Within DFT (r2SCAN), GaAl₃PAs₃ (Cm) is found to have an average As-site bond length (4 nearest neighbors) of 2.450 Å. Within DFT (r2SCAN), AuAsO₄ (C2/c) (on the lattice of AuPO4) (remark: doubtful: two programs disagree under PBEsol) is found to have an average As-site bond length (4 nearest neighbors) of 1.698 Å. Ga₂AlN₂As (Cm) was studied in DFT-PBEsol, where its average As-site bond length (4 nearest neighbors) equals 2.382 Å. ZnAsS₃ (C2/m) was studied in r²SCAN+D3(BJ), where its average As-site bond length (4 nearest neighbors) equals 2.216 Å.